| formula | system | theory | remark | result |
|---|---|---|---|---|
| gaseous Ge(OH)(acac) | name: (acetylacetonato)(hydroxo)germanium | binary-encounter-Bethe (BEB) theory on Hartree-Fock orbitals with an ωB97M-V threshold | this method missed its lab check | maximum total electron-impact ionization cross section 18.2 Å² |
| gaseous SnF4(OH2) | name: aquatetrafluorotin | binary-encounter-Bethe (BEB) theory on Hartree-Fock orbitals with an ωB97M-V threshold | this method missed its lab check; its ionization threshold is unsure | maximum total electron-impact ionization cross section 8.43 Å² |
| gaseous RhH(PF3)4 | name: hydridotetrakis(trifluorophosphine)rhodium | binary-encounter-Bethe (BEB) theory on G0W0 levels//ωB97X-D3(BJ) | not checked against measurements | maximum total electron-impact ionization cross section 29.2 Å²; electron energy E_max at peak ionization cross section 105 eV |
| gaseous W(PF3)4 | name: tetrakis(trifluorophosphine)tungsten | binary-encounter-Bethe (BEB) theory on G0W0 levels//ωB97X-D3(BJ) | not checked against measurements | maximum total electron-impact ionization cross section 29.7 Å²; electron energy E_max at peak ionization cross section 100 eV |